Computed values

r2SCAN+rVV10 gives trigonal Ag₄Te₅Se₃ (P3̄m1, No. 164) a lowest principal plasma energy of 5.11 eV and an average interband ε_2 from 800 to 2500 nm of 53.5.

r2SCAN+D4 predicts that tetragonal molybdenum tetrafluoride oxide (I4, No. 79) has an energy gain from the polar distortion of 84.2 meV per atom and a polarization switching barrier of 84.2 meV per atom.

r²SCAN predicts that LuZr2Be3B3 (P-6m2) has a volumetric elastic modulus of 155 GPa, a shear modulus G of 133 GPa and an E of 311 GPa.

r²SCAN predicts that triclinic MgGa₂Te₂Se₂ (P1, No. 1) has a volumetric mass density of 4.70 g/cm^3, an E_compound − E_competing phases of 32 meV per atom and a cohesive energy E_c of 3.18 eV atom⁻¹.

r²SCAN predicts that Li3La3W2O12 (P1) has a magnetization M of 0.0 μB/atom.

r2SCAN+rVV10 gives rhombohedral thallium bismuth diselenide (R3m, No. 160) a V/N of 30 Å³/atom.

HSE06 gives tetragonal AgPbSF (P4/nmm, No. 129) a calculated VBM–CBM gap of 2.2 eV.

r2SCAN, from the optical spectrum predicts that orthorhombic Pt₃Ga₂Al₃Si (Imm2, No. 44) has a free-carrier plasma energy of 6.83 eV.

r²SCAN gives orthorhombic LiSrWN₃ (Pna2₁, No. 33) a volumetric mass density of 5.51 g/cm^3 and a cohesive energy E_c of 5.28 eV atom⁻¹.

HSE06 with spin-orbit coupling predicts that rhombohedral Bi₂Sb₂Te₃ (R3̄m, No. 166) has an energy gap E_g from HSE06 with spin-orbit interaction of 0.00 eV, an E_inv (HSE06, negative for inverted bands) of -1.25 eV and a topological gap (HSE06) of 0.00 eV.

r2SCAN+rVV10 predicts that hexagonal InGaSeS (P6̄m2, No. 187) has a magnetization M of 0.0 μB/atom.

r2SCAN+rVV10 predicts that cubic K₂NaP (F4̄3m, No. 216) has a volumetric mass density of 2.09 g/cm^3, an E_compound − E_competing phases of 51 meV per atom and a cohesive energy E_c of 2.00 eV atom⁻¹.

GGA-PBEsol gives tetragonal ZrSiPo (P4/nmm, No. 129) a ratio of the largest to the smallest principal resistivity of 7.42, a phonon-limited resistivity along the most conductive direction at 300 K of 17.24 micro-ohm cm, a 300 K nanowire resistivity for a square cross section 8 nm on a side of 39.1 micro-ohm cm, a Drude transport lifetime τ_tr at T = 300 K of 19.1 fs, a Drude plasma frequency ω_p from PBEsol of 3.25 eV and a resistivity due to phonon scattering at 77 K, calculated with Ziman's formula of 2.95 micro-ohm cm.

DD-r2SCANH with spin-orbit coupling gives orthorhombic CdBrF (Pnma, No. 62) a calculated VBM–CBM gap of 4.9 eV.

r2SCAN+rVV10 gives rhombohedral Mn₂SbI (R3̄m, No. 166) a m_h* along the heaviest direction of 1.34 m_e, a vertical energy spacing from the valence band edge to the next band below of 0.00 eV, a closest approach in energy of the next band to the lowest conduction band in the vicinity of the CBM of 0.75 eV and a smallest separation ΔE_min to the next band for near-edge hole states of 0.00 eV.

r2SCAN, of the electrons alone, at long wavelengths predicts that rhombohedral BeBC₃N₃ (R3m, No. 160) has an index of refraction of 1.733 and a n_max − n_min of 0.235.